Simulation summary

* MnHgCl2 (space group No. 12), ε_biax = +2.4% in the (010) plane: TASK largest local magnetic moment (spin contribution) 4.608 μ_B